Calculated properties

formula	symmetry	case	method	remark	result
bismuth adatom on silver (111)	-	before reaction with the surface	RPBE	the same calculation in r2SCAN+rVV10 missed its lab check	binding energy relative to the free atom (positive = bound) 1.87 eV
GaN	-	Sc_Ga-Zn_Ga complex, charge 0, spin 1/2, about Cs symmetry, nucleus: Zn with 4 N at 1.97 to 2.22 Å, part of the defect, 2.22 Å from the atom with the most spin	DD-PBE0 on HSE06 geometries	-	zinc-67 nuclear quadrupole coupling constant (NQCC) 46.0 MHz; Voronoi atomic spin population ρ 0.038 electrons
4H-SiC	P63mc	Mg on Si's site next to Si on C's site, 4H polytype, charge +3, Cs symmetry	r²SCAN	-	mean Si–C distance (defect Si to 3 C neighbours) 1.844 angstrom; net μ_spin 1 μ_B
HfZrO4	P-1	interstitial Al, an ordered alloy	r²SCAN	-	nearest-neighbour distance d_NN of Al (neighbour: O), charge 0 1.86 angstrom; nearest-neighbour distance d_NN of Al (neighbour: O), charge -1 1.93 angstrom
CuAu-I ordered InGaAs2	P-4m2	Re on Ga's site, net spin 1 μB at charge +1 and 0 μB at charge 0	HSE06 + one-dimensional multiphonon theory	other routes probably dominate; such values missed their lab check badly, and real capture can be far faster	direct NMP hole capture cross section, 150 K, charge state 0 1.6e-23 cm²; direct NMP hole capture cross section, 450 K, charge state 0 3.3e-21 cm²; C_p (300 K, direct multiphonon capture, defect charge q = 0 before capture) 6.5e-15 cm³/s; thermal activation energy of σ_p near 300 K, hole capture by the defect in charge state 0 0.14 eV
Co	P63/mmc, No. 194	(0001)[1-100] shear superimposed on a constant hydrostatic tensile stress of 2 GPa, other stress components relaxed, stress and strain relative to the hydrostatic state	GGA-PBEsol	-	relative volume change at 1.4% shear strain 0.0 %; relative volume change at 3.5% shear strain 0.0 %; relative volume change at 7% shear strain 0.2 %; relative volume change at 8.8% shear strain 0.4 %; relative volume change at 9.3% shear strain 0.4 %; relative volume change at 10.5% shear strain 0.6 %
TS2 for the aqueous H2O2 oxidation of the Si-Si bond in the Si(OH)3-SiH2OH silicon cluster	-	3 further explicit waters, etchant at 1 mol/L, multistep oxidation; at this point: H transfer	B3LYP-D4/C-PCM	-	Si–Si_LG distance (LG: leaving group) 2.373 angstrom; magnitude of the unstable-mode frequency 572 cm⁻¹
gas-phase ligand exchange between WCl5 and GeH4 to form WHCl4 and GeH3Cl	-	-	transition-state theory with Eckart tunneling on PBE0-D3(BJ)//ωB97X-D3(BJ)	not checked against measurements; strong spin-orbit coupling is left out	log10 of the bimolecular rate constant in cm³/(molecule·s) at 100 °C (high-pressure limit) -22.8; log10 of the bimolecular rate constant in cm³/(molecule·s) at 200 °C (high-pressure limit) -20.8; log10 of the bimolecular rate constant in cm³/(molecule·s) at 300 °C (high-pressure limit) -19.4; log10 of the bimolecular rate constant in cm³/(molecule·s) at 400 °C (high-pressure limit) -18.4